DFT results

Formula	Space group	System	Theory	Remark	Result
Hf$_{3}$Co$_{4}$Ni$_{2}$Si$_{6}$	C2/m, monoclinic	-	DFT-PBEsol	-	average DOS within approximately ±0.4 eV of the Fermi level 0.613 states/eV per atom; ΔE vs. F222 order -3.056 meV per atom
Cu$_{2}$NF	P$\bar{4}$m2, tetragonal	-	SevenNet-l3i5 (machine-learned potential)	-	lowest zone-center optical phonon frequency (negative if imaginary) -70.70 1/cm
TaSe$_{2}$	-	freestanding sheet, uniaxial ε = +1.5% along the shortest lattice translation	DFT-PBEsol	-	electron work function 5.5 eV
BaSrAl$_{8}$	Cmmm, orthorhombic	-	SevenNet-0 (machine-learned potential)	without LO-TO splitting	maximum zone-center phonon frequency (no LO-TO splitting) 295 1/cm
MgZn2O3	P3m1	+1.5% biaxial strain in the (0001) plane, other dimensions held	PET-OMat-S (machine-learned potential)	-	E$_{strain}$ 4.908 meV per atom; mean biaxial stress (tension positive) 4.132 GPa
InAlSb$_{2}$	P3m1, trigonal	+2% uniaxial deformation along [11$\bar{2}$0], cell otherwise fixed	DFT (LDA)	-	reciprocal of the direction-averaged inverse hole effective mass 0.079 mₑ; E$_{strain}$ 3.359 meV per atom; axial stress under uniaxial loading (tensile positive) 1.704 GPa
GeSi$_{5}$N$_{8}$	R$\bar{3}$m, rhombohedral	(0001) biaxial strain, ε = -0.75%	DFT-PBEsol	-	static dielectric constant κ 13
AuBr	-	sheet, +2% biaxial strain in its plane	DFT-PBEsol	without LO-TO splitting	maximum zone-center phonon frequency (no LO-TO splitting) 245 1/cm
TlBiSe$_{2}$	R$\bar{3}$m, rhombohedral	-	GLLB-SC	-	CBM effective mass 0.15 mₑ
Ag$_{5}$CuIn$_{2}$	Pmm2, orthorhombic	-	PET-MAD-S 1.6 (machine-learned potential)	-	lowest zone-center optical phonon frequency (negative if imaginary) 64.39 1/cm
Pb$_{4}$ZrO$_{6}$	R$\bar{3}$c, rhombohedral	-	DFT-r2SCAN	-	CBM effective mass 0.57 mₑ
WGe$_{2}$O$_{6}$	C222, orthorhombic	-	PET-OMat-S (machine-learned potential)	-	atomic volume 20 Å3/atom